DFT results

r2SCAN meta-GGA run on am-InGaZnO4, O atom (bonded to 1 In, 1 Ga and 1 Zn; 2.23 Å from the defect) at an O vacancy holding one H (charge -1; as H on metal; the missing O was bonded to 1 In, 1 Ga and 1 Zn; nearest metals Ga at 1.4 Å, In at 1.7 Å, Zn at 2.2 Å, Zn at 3.3 Å and In at 3.5 Å) (remark: not checked against measurements; a learned potential made the glass; metals trap two of the electrons, and in HSE06 such forms are almost never as stable as charge +1; without the cell's charged background, about 0.2 eV higher per unit of positive charge; with the core hole its sign may differ) finished: initial-state O 1s binding-energy shift (relative to its element's mean in the defect-free film) = -0.65 eV, initial-state O 1s binding-energy shift (relative to the same atom without the defect) = -0.20 eV